Computed values

## amorphous oxide with a metal composition of In:Ga:Zn = 3:1:2, O atom (bonded to 1 In, 1 Ga and 1 Zn; 3.61 Å from the defect) at interstitial H (charge -1; as H on metal; nearest metals In at 1.7 Å, In at 3.1 Å, In at 3.3 Å, Ga at 3.6 Å and Zn at 3.7 Å)
HSE06 on r²SCAN geometries results
remark: such values missed their lab check; a learned potential made the glass; usually not the lowest form at this charge
C_Q (e²qQ/h) of ¹⁷O: 5.48 MHz

## amorphous oxide with a metal composition of In:Ga:Zn = 2:1:2, O atom (bonded to 2 In and 1 Zn at 2.15 to 2.16 Å), defect-free, quenched sample 3
r²SCAN with semicore states results
remark: such values missed their lab check; a learned potential made the glass
C_Q (e²qQ/h) of ¹⁷O: 2.95 MHz

## amorphous In-Zn-O with In:Zn = 2:1, O atom (bonded to 2 In and 1 Zn; to 2 In and 2 Zn without the defect; 2.07 Å from the defect) at interstitial H (charge +1; as a hydroxyl; nearest metals In at 2.6 Å, In at 2.6 Å, Zn at 2.7 Å, Zn at 2.8 Å and Zn at 3.0 Å)
LAK on r²SCAN geometries results
remark: such values missed their lab check; a learned potential made the glass; includes a lasting rearrangement of the glass
C_Q (e²qQ/h) of ¹⁷O: 2.74 MHz

## amorphous oxide with a metal composition of In:Ga:Zn = 2:1:1, O atom (bonded to 2 Ga and 2 Zn; 3.19 Å from the defect) at an O vacancy (charge 0; the missing O was bonded to 2 Ga and 1 Zn; nearest metals Ga at 1.4 Å, Ga at 1.5 Å, Zn at 2.1 Å, Ga at 2.8 Å and Ga at 3.7 Å)
LAK on r²SCAN geometries results
remark: such values missed their lab check; a learned potential made the glass
C_Q (e²qQ/h) of ¹⁷O: -3.23 MHz